r2SCAN on HSE06 geometries run on hexagonal boron nitride, Vac_B defect, spin-1/2 center in the 0 charge state, approximate point group C2v, lattice fixed to experiment (remark: may be spin-contaminated) finished: sum of B atomic spin populations = 0.01 electrons, sum of N atomic spin populations = 0.99 electrons